Calculated properties

the gas-phase dissociation Mg(NHMe)(NEtMe) → Mg(NHMe) + NEtMe by ωB97M-V//ωB97X-D3(BJ) (remark: not checked against measurements) -> BDE(0 K) 3.00 eV
gas-phase dissociation Htriaz → (CH3)2CHNNNH + iPr, parent molecule: 1,3-diisopropyltriazene by CCSD(T)//ωB97X-D3(BJ) (remark: not checked against measurements) -> BDE(0 K) 3.33 eV